When a freestanding (011)-oriented HfO2 thin film 8 cation layers thick, cut from the ferroelectric orthorhombic Pca2_1 phase (polar axis: c, biaxial strain: -1.5%, adsorbates: none, face labels: by as-cut polarization) is calculated with r2SCAN+rVV10 (remark: not checked against measurements; the film left that phase as it relaxed, and what it became depends on the search), the mean bond length of O bound to 3 cations (at the polarization's negative face) is 2.13 Å and the mean Bader charge of O bound to 3 cations (at the polarization's negative face) is -1.31 e.